First-principles data

TaW2Mo (Immm), (010) surface, 8.9 Å film by LDA => WF 4.88 eV
Cu₄TiTe₄ (I4̄2m, No. 121) by SCAN (remark: doubtful: it includes the strain energy of another functional's geometry) => E_f -0.32 eV per atom
RhAl₈(001) surface (I4/mmm, No. 139), 7.9 Å slab by r2SCAN+SOC => E_surf 1.21 J m-2
Ruddlesden–Popper Sr₃Ti₂O₇, substitutional Ag impurity at the Sr site (Ag_{Sr}) (12-fold site), on 1 of 6 sublattice sites by r2SCAN => net magnetic moment of the simulation cell (spin only) 0.999 μB, max. atomic spin moment ms 0.365 μB
MgPt₃O₈ (R3̄m, No. 166), sheet, 2L by MS0 (remark: doubtful) => WF 7.50 eV
Au₃Ag₂ (I4/mmm, No. 139) by LDA => DOS near EF (about ±0.4 eV) 0.253 states/eV per atom
VCr2Mn3 (P4/mmm) by HSE06 (remark: doubtful: a missing or small moment may come from starting with too little spin, or none) => DOS near EF (about ±0.4 eV) 0.816 states/eV per atom
Sc₅FeZn₄(110) surface (P4/mmm, No. 123), 6.8 Å slab by r2SCAN (remark: doubtful) => E_surf 1.39 J m-2